Hg$_3$Zn$_3$Se$_3$STe$_2$ (Cm)
functional: vdW-DF-C09
remark: doubtful: it includes the strain energy of another functional's geometry
energy of mixing from Hg3Zn3Se4Te2 and Hg3Zn3S4Te2 in the Cm structure: -3.990 meV/atom